pristine Ru(0001), surface Ru atom (bonded to 9 Ru, and to I of the adsorbate; level with the adsorbate-free surface's top heavy atom; one of 8 alike) beside intact adsorbed HfI4, coverage 0.99 per nm²; r2SCAN on r2SCAN+rVV10 geometries (remark: partly dissociated, with a bond stretched by over 18%); ground-state Bader charge of Ru -0.01 e; Bader charge of Ru with the core hole (hole charge included) -0.28 e; CLS_max − CLS_min for Ru 3d5/2 over like atoms (initial state) 0.08 eV
germanium-I, vacancy-F pair (V_{Ge}–F_{i}), net spin 1 μB at charge 0 and 2 μB at charge -1; r²SCAN (remark: the spin is unsure; depends on the cell's size; from an extrapolated curve; such barriers missed their lab check, and real ones can be far lower); ΔE_b for electron capture, q = 0 (classical, from potential energy curves along the configuration coordinate) 0.17 eV
zinc-blende Si0.5Ge0.5, Ga-vacancy pair (Ga_{Si}–V_{Si}), an ordered alloy, net spin 1 μB at charge 0 and 0 μB at charge -1; r2SCAN + one-dimensional multiphonon theory with HSE06 coupling (remark: the same atoms are lower as another defect; the spin is unsure; may be a broken-symmetry spin state; from an extrapolated curve; other routes probably dominate; such values missed their lab check badly, and real capture can be far faster); σ_p(T = 300 K) for direct multiphonon capture of a hole at a defect of charge -1 1.5e-14 cm²
MgO (Fm-3m), vacancy on Mg's site, charge -2, no free-carrier scattering, 1e20 defects/cm³; PBEsol (partly with r2SCAN force constants) + T-matrix and Boltzmann transport (remark: the same calculation in r2SCAN missed its lab check on dopants that give free carriers; the defect's scattering is probably a little low; the change in the bonds probably reaches beyond the atoms calculated; a lower structure may have been missed; this charge state may not be the stable one); mean phonon-defect scattering rate τ⁻¹ at a frequency of 2 THz 0.48 ns⁻¹; mean phonon-defect scattering rate τ⁻¹ at a frequency of 3 THz 2.3 ns⁻¹; mean phonon-defect scattering rate τ⁻¹ at a frequency of 4 THz 7.7 ns⁻¹; mean phonon-defect scattering rate τ⁻¹ at a frequency of 6 THz 60 ns⁻¹; mean phonon-defect scattering rate τ⁻¹ at a frequency of 8 THz 130 ns⁻¹; mean phonon-defect scattering rate τ⁻¹ at a frequency of 12 THz 190 ns⁻¹
a Si dangling bond (backed by two N and one O) with P in place of the Si near the interface of SiO2 on Si3N4, 0.7 Å into the amorphous Si3N4 from interface 2; HISS (remark: one site in one model; the glass itself may hold the carrier; the same calculation in HSE06 missed its lab check); thermodynamic transition level ε(+1/0) relative to the valence band maximum of amorphous Si3N4 0.91 eV; thermodynamic transition level ε(-1/-2) relative to the valence band maximum of amorphous Si3N4 4.39 eV
trimethylsilyl-passivated SiO2 (101) surface (α-cristobalite model) with 2.4 ≡Si-O-SiMe3 and 2.4 OH per nm², etch step (*O)Si(CH3)3 + HI(g) → (*O)SiI(CH3)2 + CH4(g) (HI replacing CH3), 1.63 nm² cell; rev-vdW-DF2//r2SCAN+rVV10 (remark: r2SCAN+rVV10 missed its lab check on barriers); intrinsic barrier from the adsorbed state 1.32 eV; transition state energy with respect to the separated reactants 1.16 eV; activation energy of the reverse reaction, measured from the adsorbed products 2.31 eV; overall barrier including desorption (largest rise from any state to a later one) 1.32 eV
Pca2₁ ZrO2 with 3.12% Ba on cation sites, compensated by vacancies on 1.56% of O sites, (001) film at -3% biaxial strain, one quasi-random Zr31BaO63 cell, uniform polarization reversal with oxygen crossing the cation planes, through Pbcm; r2SCAN+rVV10; mean anion–cation relative displacement 0.640 Å; anion effective charge Z_eff averaged over its displacement -1.94 e
H-transfer step from adsorbed CH2CHCCH2 to the Rh(111) surface, CH2CHCCH2* → CH2CCHCH* + H*; harmonic transition-state theory on optB88-vdW//rev-vdW-DF2 (remark: the same calculation in rev-vdW-DF2 missed its lab check on barriers); log10 k_f(200 °C) in s⁻¹ 8.2; log10 k_f(300 °C) in s⁻¹ 9.0; log10 k_f(400 °C) in s⁻¹ 9.7; log10 of the backward rate constant in site⁻¹ s⁻¹ at 300 °C and unit coverages 8.2
Heusler AlZrNi2, r2SCAN structure; LAK (remark: the lattice has imaginary phonons at 295 K in one or more functionals); ρ₀ × λ, isotropic constant electron mean free path 9.73 ×10⁻¹⁶ Ω m²
amorphous 2:1:1 indium-gallium-zinc oxide, In atom (bonded to 5 O; to 6 O without the defect; 3.22 Å from the defect) at interstitial H (charge +1; as a hydroxyl; nearest metals Ga at 2.5 Å, In at 2.6 Å, In at 2.6 Å, Zn at 2.8 Å and In at 2.9 Å); r²SCAN (remark: such values missed their lab check, which had only other elements; a learned potential made the glass); ¹¹⁵In NQCC (C_Q) 394 MHz; η (EFG) 0.69
HfIrGe (Pnma), r2SCAN structure, axes b < a < c; LAK + Boltzmann transport with a constant relaxation time (remark: the same calculation in r2SCAN missed its lab check on Hall coefficients for a constant mean free path; the mean Hall coefficient's sign depends on the scattering that is assumed); ordinary R_H (B ∥ a, B → 0, 295 K) 0.140 ×10⁻¹⁰ m³/C; low-field Hall coefficient R_0 for H ∥ b at T = 295 K 0.755 ×10⁻¹⁰ m³/C; low-field ordinary Hall coefficient R_H at 295 K for B ∥ c 0.388 ×10⁻¹⁰ m³/C; direction-averaged ordinary low-field Hall coefficient R_H at 295 K (negative for electrons) 0.428 ×10⁻¹⁰ m³/C
rock salt Al0.67Sc0.33N with Lu on 16.7% of the cation sites, stress-free, one quasi-random Al24Sc16Lu8N48 cell; r²SCAN (remark: the same calculation in HSE06 missed its lab check); theoretical bandgap (counting any defect levels) 1.03 eV
Rh monomer on bare InAs(110); r2SCAN+rVV10 (remark: the adatom is metastable, as it's lower once it enters or rearranges the surface; it lies within the top layers, so is no ordinary adatom); d_min(adatom–In) at the lowest-energy adsorption site 2.59 Å; adsorption height at the most stable site, measured from the clean surface's topmost atom -0.63 Å; Bader charge at the most stable site -0.25 e; magnitude of the Hirshfeld atomic spin population N↑ − N↓ of the adatom at the minimum-energy site 0.59 μB
gas-phase reaction Ti(C5Me5)(OMe)3 → Ti(C5Me5)H(OMe)2 + HCHO; PBE0-D3(BJ) (remark: not checked against measurements; the saddle lies below the separated products); one-step activation enthalpy at 298 K 217.8 kJ/mol; ΔS‡ (298 K, 1 bar), one step -24 J/(mol K)
gas-phase reaction InCl2(OEt) → InHCl2 + MeCHO; transition-state theory on r2SCAN-D4//PBE0-D3(BJ) (remark: not checked against measurements); decadic logarithm of k∞ in s⁻¹ at a temperature of 200 °C 1.0; decadic logarithm of k∞ in s⁻¹ at a temperature of 300 °C 3.2; decadic logarithm of k∞ in s⁻¹ at a temperature of 400 °C 4.7
alpha-As2Te3 (C2/m), I on Te's site, on the 4i site with 3 As neighbours at a mean 2.82 Å; DD-RSH-CAM (remark: a lower state may be missing; spin-orbit coupling matters here, and is left out; this method missed its lab check); (-1/+1) level relative to the valence band maximum 0.30 eV; (-1/+1) level's depth below the conduction band minimum 0.30 eV
tetragonal Ta3B2 (P4/mbm, no. 127), r2SCAN structure; r2SCAN + SOC + Boltzmann transport with a constant mean free path (remark: the same calculation in r2SCAN missed its lab check); 1/(e·abs(mean R_H)) at 295 K 2.57 ×10²² cm⁻³; μ_H(295 K) per nm of mean free path 1.56 cm²/(V s)
AlSb (F-43m), B on Sb's site, charge -2; PBEsol (partly with r2SCAN force constants) + T-matrix (remark: not checked against measurements; the defect's scattering is probably a little low; a weak resonance can come from the cell's size); ν_res for phonon scattering 2.9 THz
Mo-site Ge in free-standing 2H-MoSe2 single layer; rev-vdW-DF2 (remark: such values missed their lab check); (-2/-1) level relative to the valence band maximum 1.58 eV; (-2/-1) level's depth below the conduction band minimum -0.08 eV; ε(-1/-2) vs. vacuum -3.96 eV
product complex (PC) for the ligand exchange WOCl4(g) + Al(C2H5)3(g) → WO(C2H5)Cl3(g) + Al(C2H5)2Cl(g), singlet; PBE0-D3(BJ)//ωB97X-D3(BJ) (remark: not checked against measurements); 298 K enthalpy referenced to the isolated reactants -159.8 kJ/mol
orthorhombic IrYGe2 (Immm, no. 71), r2SCAN structure, axes a < b < c; GGA-PBEsol; ρ₀λ product along a (constant mean free path approximation) 13.4 ×10⁻¹⁶ Ω m²; b-axis ρ₀λ figure of merit in the constant-mean-free-path approximation 44.7 ×10⁻¹⁶ Ω m²; ρλ along the c axis at constant λ 46.8 ×10⁻¹⁶ Ω m²; resistivity scaling figure of merit ρλ (constant-λ approximation, from orientation-averaged σ) 25.3 ×10⁻¹⁶ Ω m²
GaN (P63mc), Ge on Ga's site at the I1 stacking fault on (0001), charge +1; r²SCAN (remark: not checked against measurements); dopant segregation energy at the site closest to the fault plane, taken from the side of the polar fault with the lower dopant energy, negative values meaning segregation is favored 0.010 eV; dopant segregation energy at the most favorable site near the fault, taken from the side of the polar fault with the lower dopant energy, negative values meaning segregation is favored -0.001 eV
solution-phase reaction HCl + SiH(SiH3)3 → SiHCl(SiH3)2 + SiH4 (solvent: water), undissociated molecules at 1 mol/L in pure water, no explicit solvent; LC-ωPBE-D3(BJ)/SMD//B3LYP-D4 (remark: checked against only a few measurements); reaction Gibbs energy Δ_rG at 25 °C -63.6 kJ/mol
antipolar orthorhombic (Pbca) ZrO2 with Lu on 6.25% of the cation sites and Ta on 6.25% of the cation sites, stress-free, one quasi-random Zr28Lu2Ta2O64 cell; r²SCAN (remark: not checked against measurements); shortest cell edge in the pseudocubic setting 5.045 Å; intermediate edge length of the pseudocubic cell 5.099 Å; longest pseudocubic lattice constant 5.266 Å